Computed values

Task: estimate the vdW-DF2 result for adsorbed F2 on bare Al(111) (coverage 0.91 per nm², reacted: split into 2 × F (on Al), 1 F-F bond opened).
Answer: shortest F-Al bond length between adsorbate and surface 1.70 Å